Calculated properties

crystal  space group  method  remark  result
ZrAuGa  F-43m  r2SCAN meta-GGA  -  crystal density 9.67 g/cm^3; decomposition energy ΔE_d (compound minus competing phases) 31 meV atom⁻¹; atomization energy per atom 4.63 eV per atom
magnesium beryllium oxide (MgBe3O4)  Cc  r2SCAN meta-GGA  -  net spin moment 0.0 μB/atom
tantalum iridium carbide (Ta2Ir6C)  Fm-3m  r2SCAN meta-GGA  -  calculated energy band gap 0.0 eV
vanadium silicide (V5Si3)  C2/m  r2SCAN meta-GGA  the magnetic order is undecided  largest atomic magnetic moment 0.60 μ_B; saturation magnetisation μ_0M_s 0.00 T; absolute spin polarisation at the Fermi level 0.00 %; energetic preference for ferromagnetism over the lowest-lying alternative ordering -3 meV per magnetic atom
gallium carbide (Ga8C)  C2  r2SCAN meta-GGA  -  crystal density 5.74 g/cm^3; decomposition energy ΔE_d (compound minus competing phases) 34 meV atom⁻¹; atomization energy per atom 3.34 eV per atom; density of states at the Fermi level 0.14 per eV per atom
rubidium silver nickel fluoride (RbAgNiF6)  F-43m  r2SCAN+U  -  crystal density 4.54 g/cm^3; decomposition energy ΔE_d (compound minus competing phases) 64 meV atom⁻¹
yttrium cobalt titanium nitride (YCo3Ti2N4)  Amm2  r2SCAN meta-GGA  -  average volume per atom 11 Å³/atom
palladium osmium sulfide (PdOsS3)  P21/c  r2SCAN+rVV10  -  average volume per atom 16 Å³/atom